Calculated properties

We ran MACE-MPA-0 (machine-learned potential) on ordered InP0.75As0.25 (R-3m) and found that its bulk modulus is 75 GPa.

We ran r²SCAN on ordered Hf0.5Zr0.5O2 (I4_1/a) (+1% (001) biaxial strain) (remark: doubtful) and found that its hole mass (harmonic mean over directions) is 1.496 m_e.

We ran PBEsol+SOC on a two-dimensional crystal of stannous oxide (isotropic in-plane strain of -1%) and found that its theoretical smallest direct gap is 3.221 eV.

When Nb5N6 (P63/mcm) (+2% biaxial strain in the (11-20) plane, other dimensions held) is calculated with PET-MAD-S 1.6 (machine-learned potential), the energy relative to the unstrained cell is 16.02 meV/atom and the mean in-plane stress, positive in tension is 11.12 GPa.

When a two-dimensional crystal of chromium ditelluride (uniaxial strain ε_xx = -1.6%, x ∥ shortest lattice vector) is calculated with GGA-PBE, the work function is 5.00 eV.

When MgGeN2 (R-3m) is calculated with PET-OMat-S (machine-learned potential), the shear modulus (Hill average) is 139.9 GPa, the Young's modulus (Hill average) is 336.6 GPa, the energy relative to the Pna21 structure is 248.6 meV/atom, the Poisson's ratio (Hill average) is 0.203, the longitudinal speed of sound in a polycrystal is 8.383 km/s and the transverse speed of sound in a polycrystal is 5.116 km/s.

We ran GGA-PBE on grattarolaite (Fe3PO7) (remark: not the ground state; doubtful) and found that its hole mass (harmonic mean over directions) is 2.122 m_e.

When TaReS3Se (P3m1) is calculated with DFT-LDA, the volume is 17.8 Å³/atom.